Computed values

At the HSE06@PBE level, an isolated sheet of hafnium(IV) oxide (on the lattice of PtO2) shows an ionization energy of 9.38 eV.